1. Ag8Hg3Sn4TaSe16 (P1): r2SCAN+rVV10 largest atomic moment 0.22 μB, magnetisation 0.00 T, lead of parallel spins over the best other order -7 meV per magnetic atom
2. Ba₄Mo₃O₁₀ (I4/mmm, tetragonal): r2SCAN largest atomic moment 0.90 μB, magnetisation 0.00 T, size of the spin polarisation at Fermi level 0.00 %
3. Ni₂GaO₄ (Fd3̄m, cubic): r2SCAN largest atomic moment 1.34 μB, magnetisation 0.51 T, size of the spin polarisation at Fermi level 100 %, lead of parallel spins over the best other order 10 meV per magnetic atom
4. TiMn2GaC2 (P63/mmc): r2SCAN largest atomic moment 2.25 μB, magnetisation 0.00 T, size of the spin polarisation at Fermi level 0.00 %, lead of parallel spins over the best other order -34 meV per magnetic atom
5. PrMnO₄ (P2₁/c, monoclinic): r2SCAN (remark: 4f moments left out; the magnetic order is undecided) largest atomic moment 1.46 μB, magnetisation 0.29 T, lead of parallel spins over the best other order -1 meV per magnetic atom
6. ZnNiGeO₄ (Pnma, orthorhombic): r2SCAN+U (remark: the magnetic order is undecided) largest atomic moment 1.70 μB, magnetisation 0.31 T, lead of parallel spins over the best other order -1 meV per magnetic atom
7. NiRu₁₁O₄₈ (P1, triclinic): r2SCAN+rVV10 (remark: the magnetic order is undecided) largest atomic moment 0.89 μB, magnetisation 0.03 T, lead of parallel spins over the best other order 0.0 meV per magnetic atom
8. ZnNi₈Co₃(PO₄)₈ (P1, triclinic): r2SCAN+U (remark: the magnetic order is undecided) largest atomic moment 2.61 μB, magnetisation 0.06 T, lead of parallel spins over the best other order -5 meV per magnetic atom